Calculated properties

c-Si, V(Si)–V(Si) pair, charge -1, spin 1/2, about Cs symmetry, nucleus: Si with 3 Si at 2.34 to 2.35 Å, with the most spin by PBEsol on HSE06 geometries (remark: the ground state is unsure; may not be the lowest state of this charge; another electronic state than HSE06's; may be spin-contaminated; not the lowest state that a search found; the isotropic part lacks core polarization) => ²⁹Si Fermi contact term -6.59 MHz, ²⁹Si anisotropic hyperfine parameter b (with A∥ = a + 2b) -0.93 MHz